First-principles data

* wurtzite Al$_{0.67}$Sc$_{0.33}$N(0001) capacitor with short-circuited Al(111) electrodes, 8 cation planes thick, ordered alloy with zigzag chains of the rarer cation, fcc Al strained to fit the film, abrupt single-domain model, with 2/3 N added for each outermost cation at its top interface, polarized away from the top interface: PBEsol on r2SCAN+rVV10 geometries (remark: not checked against measurements; an electrode reconstructed; an electrode reconstructed in the reference capacitor; includes any change in the interface's reconstruction) energy change from the stoichiometric interface (relative to N2 at 0 K, uncorrected) -2.27 eV per N added
* AlMeCl2 adsorbed on bare Ru(0001), coverage 0.99 per nm², intact: r2SCAN+rVV10 (remark: at best metastable, as a reacted form is lower in r2SCAN+rVV10) net Bader charge on the adsorbate 0.13 e, work function change on adsorption -0.08 eV
* OH- and NH-terminated β-Si$_3$N$_4$(0001) (6.0 OH/nm², 6.0 NH/nm²), tetrakis(dimethylamido)hafnium adsorbed on a full inhibitor layer of bis(dimethylamino)dimethylsilane (bound by SiMe2(NMe2)2 + H* → SiC4H12N* + C2H7N; 2.0 per nm²), less one molecule per cell,, A = 1.50 nm² per cell: transition-state theory on optB88-vdW//r2SCAN+rVV10 (remark: not checked against measurements; the slab has a lower form; with estimated vibrations) Arrhenius activation energy of molecular desorption (250 °C) 1.32 eV, log10 of the rate constant of molecular desorption in s⁻¹ (150 °C) 3.4, log10 of the rate constant of molecular desorption in s⁻¹ (250 °C) 6.4, log10 of the rate constant of molecular desorption in s⁻¹ (350 °C) 8.4
* amorphous InGaZnO4 of low density (5.53 g/cm³), O atom (bonded to 2 In and 1 Ga at 1.82 to 2.18 Å), defect-free, quenched sample 4: HSE06 on r2SCAN geometries (remark: such values missed their lab check; a learned potential made the glass) quadrupole coupling C_Q of ¹⁷O 4.18 MHz
* methylated a-SiO$_2$ (SiOCH model) with 2.8 Si-CH$_3$ and 1.4 OH per nm², reaction O-H* + HfCp(NMe2)3 → O-Hf(C5H5)(NMe2)2* + HNMe2 (HfCp(NMe2)3 = (cyclopentadienyl)tris(dimethylamido)hafnium), lateral cell area 1.45 nm², under 10 Pa of gas: transition-state theory on HSE06-D3(BJ)//r2SCAN+rVV10 (remark: r2SCAN+rVV10 missed its lab check on sticking probabilities; one patch of a glass that a learned potential made; the slab may have a lower form) Arrhenius activation energy of the reaction from the adsorbed state (250 °C) 0.11 eV, log10 of the rate constant of the reaction from the adsorbed state in s⁻¹ (250 °C) 11.4, log10 of the reverse rate constant in s⁻¹ (250 °C) 3.2, log10 of the reaction probability per collision (250 °C) 0.0
* reaction Al(C2H5)(Cp)* → Al(C2H5)* + (Cp)* on Al/Ni-terminated NiAl(110): harmonic transition-state theory on rev-vdW-DF2 (remark: this method missed its lab check on barriers; no saddle was found on the path) log10 of the forward rate constant in s⁻¹ (200 °C) 10.1, log10 of the forward rate constant in s⁻¹ (300 °C) 10.6, log10 of the forward rate constant in s⁻¹ (400 °C) 11.0, log10 of the backward rate constant in s⁻¹ (300 °C, per site at unit coverages) 10.4
* one K atom on free-standing monolayer 1T-TiS2 with one S vacancy in the upper face: rev-vdW-DF2 on r2SCAN+rVV10 geometries (remark: not checked against measurements) barrier to pass through the sheet from where it lands (from above) 4.38 eV, barrier to pass through the sheet from where it lands (from below) 4.35 eV
* 180° domain wall on the (010) plane of Pca2_1 ZrO$_2$, with the tetragonal pattern reversed and the polar layers in register, which is locally Pbca, strained across the polar axis by 0% along a and +3% along b: r2SCAN+rVV10 (remark: not checked against measurements) computed band gap (of a single domain, on the supercell's k-mesh) 4.31 eV, computed band gap (with the walls, on the supercell's k-mesh) 4.19 eV, valence band edge relative to a single domain's -0.01 eV, conduction band edge relative to a single domain's -0.13 eV
* an isolated pair of neutral C and Co atoms, lowest electronic state found, spin-unrestricted: scalar-relativistic r2SCAN net number of unpaired spins (1.4 Å apart) 1
* gas-phase EI fragmentation Ag(O$_2$CH) + e⁻ → [O$_2$CH]⁺ (rearrangement ion) + Ag + 2e⁻: r2SCAN-D4//ωB97X-D3(BJ) (remark: not checked against measurements) thermochemical threshold energy at 0 K 10.66 eV
* defective SrHfO$_3$ in the perovskite structure with 1 O vacancy and 2 Hf-site Sc per 8 f.u., lowest in energy of the configurations tested, no applied stress, space group Pm, referred to pseudocubic axes a ≤ b ≤ c: LDA (remark: the same calculation in r2SCAN+rVV10 missed its lab check) soft-mode frequency along a 126 cm-1, soft-mode frequency along b 140 cm-1, soft-mode frequency along c 244 cm-1, soft-mode share of the ionic permittivity along a 0.10, soft-mode share of the ionic permittivity along b 0.11, soft-mode share of the ionic permittivity along c 0.16
* non-crystalline In-Zn oxide of metal composition In:Zn = 1:1, O atom (bonded to 2 In and 2 Zn; 3.63 Å from the defect) at an O vacancy (charge 0; the missing O was bonded to 1 In and 3 Zn; nearest metals Zn at 1.4 Å, Zn at 1.8 Å, Zn at 1.9 Å, In at 2.3 Å and Zn at 3.0 Å): r²SCAN (remark: such values missed their lab check; a learned potential made the glass) quadrupole coupling C_Q of ¹⁷O 2.31 MHz, field-gradient asymmetry η 0.65
* gaseous BH2F, name: fluoroborane: ωB97M-V//ωB97X-D3(BJ) vertical ionization energy 12.56 eV, adiabatic ionization energy 11.83 eV
* one added water molecule (whole or as two hydroxyls) in amorphous In-Ga-Zn oxide (In:Ga:Zn = 5:1:6), charge 0, as a whole molecule, with O bonded to Zn at 2.05 Å, Zn at 2.29 Å: r²SCAN (remark: a learned potential made the glass) highest harmonic wavenumber of the defect's atoms, with the host held 2870 cm-1, Bader charge of that O -1.31 e
* ruthenium monoaluminide [Pm$\bar{3}$m], ruthenium–aluminum divacancy: r²SCAN (remark: not checked against measurements; its lowest form is 2 × Ru vacancy plus Ru on Al's site; uses lower magnetic states in which it wasn't relaxed) binding energy (positive if they attract) (2 × Ru vacancy and Ru on Al's site) 0.34 eV
* gaseous AlCl2(NH3), name: amminedichloroaluminium: ωB97M-V//ωB97X-D3(BJ) change in the cation's energy on relaxing from the neutral's geometry -1.24 eV, change in the anion's energy on relaxing from the neutral's geometry (the anion is in loosely held pieces) -0.57 eV
* c-elemental silicon, F$_{i}$ center, q = -1, defect density 1×10²⁰ cm⁻³, without phonon-carrier scattering: r2SCAN + T-matrix and Boltzmann transport (remark: this method missed its lab check on dopants that give free carriers) lattice thermal conductivity at 300 K (free paths limited by boundaries to 20 nm) 14.4 W/(m K), lattice thermal conductivity at 300 K (free paths limited by boundaries to 100 nm) 29.0 W/(m K), lattice thermal conductivity at 300 K (free paths limited by boundaries to 1000 nm) 50.9 W/(m K)
* indium-doped ZrO$_2$ in the polar Pca2_1 phase, In on 6.25% of cation sites with compensating V_O on 1.56% of O sites, σ = 0, Zr$_{30}$In$_2$O$_{63}$ SQS (one configuration), homogeneous P reversal through P4_2/nmc: r²SCAN (remark: not checked against measurements) switching barrier 30.2 meV per formula unit, energy of the reversed state relative to the start, with the dopants left in place 0.9 meV per formula unit, spontaneous polarization (half the charge switched along c) 47.7 μC/cm²
* 4H-carborundum [P6$_3$mc], N$_{i}$ center, 4H polytype, neutral, 1 unpaired electron, 1e20 defects/cm³, 300 K, relaxation-time approximation: HSE06 (partly with r2SCAN force constants) + T-matrix and Boltzmann transport (remark: the same calculation in r2SCAN missed its lab check; leaves out scattering by the defect's spin or reorientation; from a small supercell, whose images affect the defect strongly) phonon frequency (below which 50% of the heat is carried) 3.1 THz, phonon mean free path (below which 50% of the heat is carried) 1200 nm
* titanium disilicide [Fddd], isolated 0.64 nm thick (001) slab, slab of 3 atomic planes plus an ordered array of 5.1 chlorine adatoms per nm² on the upper face, indexed with a shortest and c longest: PBEsol on rescaled r2SCAN geometries density of states at the Fermi level (per atom of the conductor) 0.774 states/(eV atom)
* hexagonal lanthanum(III) oxide, K$_{i}$ center: r²SCAN (remark: may be far off, from a poor partition) Bader charge of the K atom (defect charge +1) 0.73 e, Bader charge of the K atom (defect charge 0) 0.73 e
* aqueous half-reaction [RuF(OH)(H2O)4]²⁺ + H⁺ + e⁻ ⇌ [RuF(H2O)5]²⁺: ωB97M-V/SMD//B3LYP-D4 with no outer waters (remark: this method missed its lab check; the method's mean absolute error on like measurements is 0.49 V) standard reduction potential vs SHE 1.60 V
* second intermediate in the aqueous cleavage of the Si-O bond of SiF2-O in the ring SiF2O(SiH2O)3 (a cluster model of SiO2) by water, 3 further explicit waters, in pure water, associative path; at this point: adduct: B3LYP-D4/C-PCM Si-O distance (bond to the leaving group) 1.662 Å
* clean (110) surface of molybdenum, reaction Mo(CO)6 → Mo(CO)5* + CO* at a full inhibitor layer of methanesulfonic acid (bound by MeSO3H → CH3SO3* + ½ H2; 5.9 per nm²), less one molecule per cell,, lateral cell area 1.54 nm², under 10 Pa of gas: transition-state theory on rev-vdW-DF2//r2SCAN+rVV10 (remark: not checked against measurements; an unconfirmed saddle; the reference layer relaxed to a lower form; with estimated vibrations) log10 of the rate constant of the reaction from the adsorbed state in s⁻¹ (250 °C) -0.6